DFT results

When rhombohedral Ta₂Mo₂C₃ (space group R3m) is calculated with r2SCAN+rVV10, the ΔH_f is -0.37 eV per atom.

We ran PBEsol on tetragonal lithium zinc phosphide (LiZnP) (space group P4/nmm) and found that its ΔH_f is -0.47 eV per atom.

We ran HSE06 on tetragonal Sc₃InAlN₅ (space group I4mm) and found that its ΔH_f is -1.37 eV per atom.

We ran PET-MAD-S 1.6+D3(BJ) (machine-learned potential) on orthorhombic Hg₃MgSeTe₃ (space group Pmm2) and found that its ΔH_f is -0.41 eV per atom.

We ran PBEsol on Ti2Ru (space group I4/mmm) and found that its ΔH_f is -0.52 eV per atom.

When L12 Pt₃Pb (space group Pm3̄m) is calculated with HSE06, the ΔH_f is -0.26 eV per atom.

We ran PET-OMat-S (machine-learned potential) on tetragonal AgInSnSe₄ (space group I4̄) and found that its ΔH_f is -0.39 eV per atom.

We ran PBEsol on tetragonal VPd₂Pt (space group P4/mmm) and found that its ΔH_f is -0.33 eV per atom.